* Ag1 Ir2 Sc3 (P4/mmm, #123): LAK E_f -0.9 eV/atom